Calculated properties

With SevenNet-0 (machine-learned potential), we obtain for the (11-20) surface of Ba2AuCu (R3m) (9.1 Å film) a γ_surf of 0.32 J/m².
With r2SCAN meta-GGA, we obtain for Co substituting for Ir in Ca5Ir3O12 (P-62m) (1 in 6) an electron spin polarization in an energy window around EF of 8.12 %, a total spin magnetic moment of the cell of 0.682 μB and a largest on-site spin moment of 2.641 μB.
With r2SCAN meta-GGA, we obtain for ordered Ba₀.₅Sr₀.₅Ge (#26) a D(E) averaged from about 0.4 eV below to about 0.4 eV above EF of 0.375 states/eV per atom.
Calculations on a neutral vacancy on the O sublattice (next to 1 Cr and 2 Pd) in a sheet of Cr1 O6 Pd2 (cell size N_atoms = 27) with TASK (remark: doubtful: the run may have ended in a false, metastable or unconverged electronic or spin state) yield an electron affinity (EA) of 7.28 eV.
Calculations on Bi1 C1 Y3 (#194) with r2SCAN meta-GGA yield a mean atomic volume of 24.5 Å³ per atom.
With DFT-LDA, we obtain for a neutral Y interstitial in Y8Ge3PS4 (R-3m) (32-atom cell) a D(E) averaged from about 0.4 eV below to about 0.4 eV above EF of 0.287 states/eV per atom.
With DFT-LDA, we obtain for Co1 Ni3 (#194) a theoretical energy gap of 0.00 eV.
With r2SCAN meta-GGA, we obtain for a neutral vacancy on the O sublattice in Bi3 O2 Sr7 (#139) (relative to the pure elements, supercell of 24 atoms) an E_form of 6.66 eV.
Calculations on the (112̄0) surface of Bi1 Co1 Cu1 Sn1 (#156) (slab thickness = 6.1 Å) with HSE12 yield a theoretical energy gap of 0.00 eV.
With PET-OMAD-S (machine-learned potential), we obtain for Ca3 Mg4 Sc1 (#123) a bulk modulus B of 30 GPa.
With HSE06 hybrid DFT, we obtain for the (010) surface of Ba1 Br2 Hg1 O2 Pb1 (#8) (slab thickness = 10.3 Å) an ionization energy of 5.90 eV.
With MS-PBEl, we obtain for NbVAs2Te2 (C2/c) a D(E) averaged from about 0.4 eV below to about 0.4 eV above EF of 0.431 states/eV per atom, an electron spin polarization in an energy window around EF of 35.68 % and a largest on-site spin moment of 1.751 μB.
With r2SCAN meta-GGA, we obtain for a neutral Ru-on-Ni antisite (12-fold site) in La6RuNi4Al3Sn (P-6m2) (30-atom cell) a mean outward relaxation of the nearest neighbours around the defect of 0.021 Å and a greatest distance moved by any host atom of 0.047 Å.
With MACE-MPA-0 (machine-learned potential), we obtain for Al1 As2 Ba4 In1 Sn2 (#6) a vt (polycrystal) of 1.593 km s⁻¹ and a θD from the mean sound velocity of 157.7 K.
With DFT-LDA, we obtain for the (101̄0) surface of Al1 Mg1 Y1 (#194) (slab thickness = 17.4 Å) a WF of 3.69 eV.
Calculations on a neutral vacancy on the Te sublattice (site 1 of 7) in Hg2 Te7 Zn5 (#160) (cell size N_atoms = 42) with r2SCAN meta-GGA yield a mean outward relaxation of the nearest neighbours around the defect of -0.049 Å and a greatest distance moved by any host atom of 2.131 Å.
Calculations on KVCl6 (F-43m) with SCAN+rVV10 (remark: doubtful) yield an average electron effective mass of 2.31 m_0.
With r2SCAN meta-GGA, we obtain for a neutral vacancy on the Ni sublattice in Ni4 Pt1 Zr1 (#216) (relative to the pure elements, supercell of 24 atoms) an E_form of 1.19 eV.
With GGA-PBEsol, we obtain for the (001) surface of Fe1 V11 (#71) (slab thickness = 6.2 Å) a D(E) averaged from about 0.2 eV below to about 0.2 eV above EF of 1.554 states/eV per atom.
Calculations on zircon-type YVO₄ with HSE06 hybrid DFT yield a ρ of 4.260 g cm⁻³, an average distance from each atom to its closest neighbor of 1.799 Å, a lattice constant a of 7.120 Å, a cell length c of 6.269 Å and an average distance between Y and its 8 nearest neighbours of 2.367 Å. Experimentally, it has a density of 4.23 g/cm³ (single crystal, 300 K) and a = 7.14 Å (H0_3 type).
With PET-MAD-S 1.6 (machine-learned potential), we obtain for a neutral vacancy on the Hf sublattice (site 1 of 2) in C5 Hf3 Ta2 (#12) (relative to the pure elements, supercell of 30 atoms) an E_form of 6.61 eV.
With GGA-PBEsol, we obtain for a neutral vacancy on the Pd sublattice (next to 2 Fe, 8 Pd and 2 Ti) in Fe1 Pd12 Ti3 (#187) (cell size N_atoms = 48) a total spin magnetic moment of the cell of 14.04 μB and a largest on-site spin moment of 3.447 μB.
With GGA-PBEsol, we obtain for the (010) surface of In1 P1 Rb1 (#12) (slab thickness = 4.2 Å) an electron affinity (EA) of 1.71 eV.
With HSE06 hybrid DFT, we obtain for the (010) surface of P2 Zn1 (#33) (slab thickness = 5.1 Å) (remark: doubtful) a WF of 5.03 eV.